Calculated properties

We ran r2SCAN with spin-orbit coupling, self-consistent on Fe5CoGaGe (P4/mmm) and found that its K (self-consistent r2SCAN+SOC) is -0.16 MJ/m³ and its self-consistent r2SCAN magnetic anisotropy energy per magnetic atom is -0.016 meV.
We ran r2SCAN with spin-orbit coupling, self-consistent on FeCoSi (P-62m, hexagonal) and found that its K (self-consistent r2SCAN+SOC) is 1.11 MJ/m³ and its self-consistent r2SCAN magnetic anisotropy energy per magnetic atom is 0.118 meV.